Calculated properties

Q: What does GW (G0W0 from PBE) give for monoclinic HfO2 in P21/c (-1.5% biaxial strain in the (100) plane, other dimensions held)?
A: The calculated band gap is 5.55 eV.
In the lab, unstrained HfO2 (monoclinic, P21/c) shows a band gap of 6.0 eV (approximate).

Q: What does rVV10 give for trigonal B2Al4N3Sb3 in P3m1, trigonal?
A: The density of states within about 0.4 eV of the Fermi level is 0.274 states/eV per atom.

Q: What does r2SCAN+rVV10 give for tetragonal VLi2Se2 in P-4m2, tetragonal?
A: The magnetic moment is 0.60 μB/atom.

Q: What does PBE give for MoSi2-type Ni2Ta ((100)-plane biaxial strain: +1.5%) (remark: without LO-TO splitting)?
A: The highest zone-center phonon is 235 cm-1.

Q: What does SCAN give for tetragonal Pb2SnS3 in I4/mmm, tetragonal (uniaxial strain ε = -0.75% along [001]) (remark: doubtful: the gap is so narrow that the bands may be crossed or inverted)?
A: The calculated smallest direct gap is 0.100 eV.

Q: What does PET-OMat-S (machine-learned potential) give for WMo3 in P4/mmm?
A: The volume is 15.9 Å³/atom.

Q: What does PBE give for trigonal TaSiC2 in P3m1, trigonal ((10-10)-plane biaxial strain: -1%)?
A: The lattice constant c is 21.93 Å, the density is 7.898 g/cm³, the mean distance to the nearest neighbour is 1.961 Å, the shortest distance from C to its first shell of neighbours is 1.913 Å, the longest distance from C to its first shell of neighbours is 2.166 Å and the strain normal to the (10-10) plane is 0.628 %.

Task: estimate the r²SCAN result for rhombohedral elemental selenium in R-3m, rhombohedral (1 GPa).
Answer: calculated band gap 0.00 eV
Experiment gives Se (trigonal) at ambient pressure a band gap of 1.8 eV (300 K, direct).

Q: What does PBE give for rhombohedral CuLiCl2 in R-3m, rhombohedral (6 GPa)?
A: The volume is 15.3 Å³/atom.

Task: estimate the LDA result for vacancy-ordered double perovskite rubidium hexachlorotellurate(IV) in Fm-3m, cubic ((001)-plane biaxial strain: -1.2%).
Answer: electron effective mass 0.44 m_e

Task: estimate the MACE-MPA-0 (machine-learned potential) result for Pd3Ni3Mn2N2 in P4mm (remark: without LO-TO splitting).
Answer: highest zone-center phonon 615 cm-1

Q: What does AM05 give for rhombohedral potassium metaniobate in R3m, rhombohedral?
A: The electron effective mass is 0.93 m_e.

Q: What does PBEsol give for monoclinic Ti3ZrSi4 in P2_1/m, monoclinic (remark: doubtful: the average over energy may be far from the value at the Fermi level itself, and can even change the other way)?
A: The density of states within about 0.4 eV of the Fermi level is 0.386 states/eV per atom.

Task: estimate the PBEsol result for tetragonal BiHfSrKO6 in P4_2/mmc, tetragonal (remark: doubtful).
Answer: hole mass (harmonic mean over directions) 1.349 m_e

Q: What does r²SCAN give for monoclinic Mn7MgO8 in Cm, monoclinic?
A: The magnetic moment is 0.31 μB/atom.

Task: estimate the PBE0 result for BaSb2O6 in P-31m (+2.4% biaxial strain in the (0001) plane, other dimensions held).
Answer: calculated band gap 4.68 eV